Simulation summary

PdSn(110) (Pnma), 5.0 Å film
functional: DFT-HSE06
calculated bandgap: 0.0 eV
experimental value: bulk PdSn (B31, Pnma): band gap = 0 eV (a metal, no gap)

LaAl₄ (I4/mmm), neutral B in an interstitial position, 25-atom cell, La-rich
functional: BEEF-vdW
ΔE_f: 1.8 eV

WNi6Cu5 (Cmmm)
functional: DFT-r2SCAN
density ρ: 10.48 g/cm³
average nearest-neighbor distance ⟨d_NN⟩: 2.473 angstrom
unit cell dimension a: 3.643 angstrom
unit cell dimension b: 10.89 angstrom
c-axis length: 6.818 angstrom
mean bond length at the Ni site for 12-fold coordination: 2.519 angstrom

Ti3WSi4 (Pmmm)
functional: TM
density of electronic states g(E) within roughly 0.4 eV on either side of the Fermi level: 0.576 states/eV per atom

Pt₆Ga₈Ge (R3̄), substitutional Ni on the Pt site, 1 in 12
functional: SG4
density of electronic states g(E) within roughly 0.4 eV on either side of the Fermi level: 0.230 states/eV per atom

MoN (P6₃/mmc), substitutional Hf on the Mo site (site 1 of 2), 1 in 36
functional: BLYP
density of electronic states g(E) within roughly 0.4 eV on either side of the Fermi level: 0.427 states/eV per atom

Ba₃Sr₂Pt, thin (100)-oriented layer, about 9 Å thick (on the ordered crystal's own axes)
functional: DFT-HSE06
vacuum work function: 2.5 eV

PbSbO2I (Cmcm)
functional: MACE-MPA-0 (machine-learned potential)
bulk modulus B: 39 GPa

HfPt4S2Se8 (Cm), sheet, 1 layer
functional: rVV10
valence band maximum below the vacuum level: 5.4 eV

Na₂AgPbCl₆ (R3), substitutional Ca on the Na site (site 1 of 2), 1 in 8
functional: MS-PBEl
density of electronic states g(E) within roughly 0.4 eV on either side of the Fermi level: 0.305 states/eV per atom

ZrTiN (C2/m), neutral Zr vacancy, 36-atom cell
functional: DFT-r2SCAN
average outward displacement of the defect's nearest neighbors: 0.084 angstrom
greatest distance moved by any host atom: 0.085 angstrom

orthorhombic MgSiO₃ perovskite, substitutional Cr on the Mg site, 1 in 8
functional: DFT-r2SCAN
total spin magnetic moment of the cell: 4 μ_B
largest single-site spin moment (m_max): 3.493 μ_B